Formula; Space group; Method; Result
ordered Ca0.5Sr1.5Zn; No. 99; r2SCAN; ρλ figure of merit for c-axis transport 23.23 10⁻¹⁶ Ω m²
ZnInGaGeN4; No. 6; HSE06; volume 12.4 Å³/atom